Q: What does DD-PBE0 on HSE06 geometries give for B on Ga's site next to a vacancy of Ga in zinc-blende GaAs (F-43m) (charge -2, spin 1/2, about Cs symmetry, nucleus: As with 1 B at 2.13 Å and 2 Ga at 2.50 Å, with the most spin)?
A: The eQV_zz/h at the ⁷⁵As nucleus is 50.5 MHz and the N↑ − N↓ in the atom's Voronoi cell is 0.467 electrons.